DFT results

When Be7Al2SiB2O15 (R3m) is calculated with DFT-r2SCAN, the mass per unit volume is 3.10 g/cm^3, the ΔE vs. competing phases is 159 meV per atom and the atomisation energy per atom is 6.28 eV per atom.

When Rb4Zn6Ga4SiBi12 (I-43m) is calculated with DFT-r2SCAN, the enthalpy of formation is -0.18 eV per atom.

We ran DFT-r2SCAN on Zr4WGe3 (P-31m) and found that its magnetic moment is 0.00 μB per atom.

We ran r2SCAN+U on magnesium tungsten oxide (MgWO4) (C2/m) and found that its electronic dielectric constant is 3.05, its minimum optical phonon frequency at q = 0 is 32 cm^-1, its frequency of the highest optical mode at the Γ point (LO–TO splitting included) is 1032 cm^-1, its wavenumber of the lowest infrared-active vibration is 220 cm^-1 and its static birefringence is 0.07.

We ran AMSET without the carriers' screening of phonons (r2SCAN's bands fitted to HSE06's, with spin-orbit coupling) on CuMgInTe3 (Cm) and found that its polar optical phonon (POP) fraction of intrinsic hole scattering at 600 K is 94 %, its p-type power factor anisotropy at 600 K (AMSET, best-axis peak over worst-axis value at the same doping) is 2.9, its maximum p-type power factor along the best axis at 600 K from AMSET is 28.2 μW/(cm K²), its σ (p = 10¹⁹ cm⁻³, 600 K, AMSET) is 41 S/cm and its AMSET carrier mobility at a p-type doping level of 10¹⁹ cm⁻³ and T = 600 K is 26 cm² V⁻¹ s⁻¹.

We ran HSEsol on orthorhombic Cu8GeS6 and found that its enthalpy of formation is -0.33 eV per atom. In the lab, it shows a formation enthalpy of -425.9 kJ/mol (α, 298 K, EMF).

We ran DFT-r2SCAN on Li2CuSn (F-43m) and found that its mass per unit volume is 5.32 g/cm^3, its ΔE vs. competing phases is -11 meV per atom, its atomisation energy per atom is 2.91 eV per atom and its density of states at the Fermi level is 0.25 per eV per atom.

When Nb2Mn3Ni (P63/mmc) is calculated with r2SCAN, with independent particles, the film k at 193 nm is 2.34, the thin-film refractive index (n) at λ = 193 nm is 1.03 and the thickness needed to block 193 nm light to OD 3 is 48 nm.

When BeSiS3 (Cmc21) is calculated with HSE06+D3, the theoretical smallest direct band-gap energy Eg,dir is 2.57 eV.

When Nd2MnN2 (I4/mmm) (double counting: following, bands: r2scan, kelvin: 600) is calculated with r2SCAN+DMFT at 600 K, the relative change in ρ at one-tenth of the assumed scattering rate is 39 %, the paramagnetic-state power factor at 600 K from dynamical mean-field theory is 1.8 μW/(cm K²) and the paramagnetic DMFT electronic thermal conductivity at 600 K is 10.1 W/(m K).

We ran DFT-r2SCAN on ScNb4C4N (I4/mmm) and found that its magnetic moment is 0.00 μB per atom.

We ran r2SCAN+rVV10 on the (10-10) facet of KAl2GeAs (P63mc) and found that its surface energy is 0.63 J/m2.

We ran r2SCAN+rVV10 on Be2(NH3)B2N2F4 (P3) and found that its mass per unit volume is 1.86 g/cm^3, its ΔE vs. competing phases is 15 meV per atom and its atomisation energy per atom is 5.24 eV per atom.

When GdTaO3 (P21) is calculated with DFT-HSE06, the theoretical smallest direct band-gap energy Eg,dir is 2.43 eV and the theoretical band gap including spin-orbit coupling is 2.33 eV.

When NaW2O4I4Cl (Cc) is calculated with r2SCAN+rVV10, the mass per unit volume is 5.56 g/cm^3, the ΔE vs. competing phases is 35 meV per atom, the atomisation energy per atom is 4.49 eV per atom and the density of states at the Fermi level is 0.07 per eV per atom.

When the (11-20) facet of Ti2W3Re2Os (R-3m) is calculated with DFT-r2SCAN, the work function φ is 4.76 eV.

We ran DFT-r2SCAN on the (110) facet of PdCu6Zn (Fm-3m) and found that its work function φ is 4.56 eV.

When CdZn2Sb3 (P21/c) is calculated with DFT-r2SCAN, the mass per unit volume is 6.19 g/cm^3 and the atomisation energy per atom is 2.01 eV per atom.

When RhGa5 (I4/mcm) (spin-orbit: if heavy) is calculated with DFT-r2SCAN, the r2SCAN logarithmically averaged phonon energy ħω_log, with the spin-orbit coupling correction if any is 10.6 meV, the r2SCAN London penetration depth λL in the clean limit, including any SOC correction is 68 nm, the r2SCAN superconducting coherence length in the clean limit, including any spin-orbit correction is 53 nm, the relative width of the superconducting gap distribution on the Fermi surface in r2SCAN, with any spin-orbit coupling correction is 30 % and the λep⟨(ħω)²⟩ in r²SCAN, including any correction for spin–orbit coupling is 184 meV².

When PtSbTe3 (R-3m) is calculated with r2SCAN+D4, the mass per unit volume is 8.46 g/cm^3 and the density of states at the Fermi level is 0.646 per eV per atom.

We ran r2SCAN+U on Cu2Ge3O8 (C2/m) and found that its mass per unit volume is 5.87 g/cm^3 and its ΔE vs. competing phases is 61 meV per atom.

We ran DFT-HSE06 on ZnGa2SiN4 (I-42m) and found that its theoretical bandgap energy is 3.99 eV.

When Tc5Si3 (P63/mcm) is calculated with DFT-r2SCAN, the bulk modulus B is 277 GPa.

We ran DFT-r2SCAN on hafnium carbodiimide (Hf(CN2)2) (Pbcn) and found that its mass per unit volume is 3.80 g/cm^3, its ΔE vs. competing phases is 24 meV per atom and its atomisation energy per atom is 6.46 eV per atom.